Calculated properties

With rev-vdW-DF2, we obtain for the band of the umbrella of CH3 bonded to C (one mode per cell) at the reacting site before the step O-Hf(NEtMe)(OH)2* + H2O → O-Hf(OH)3* + HNEtMe (earlier: Hf(NEtMe)4 binds at O-H and loses NEtMe as HNEtMe, then H2O replaces the grafted group's NEtMe with OH, releasing HNEtMe (twice)) on α-cristobalite SiO2(101) with 4.9 single silanols per nm² (1.6 nm² cell) (remark: not checked against measurements) an IR band intensity per simulation cell (electric field along the surface normal) of 0.0 km/mol.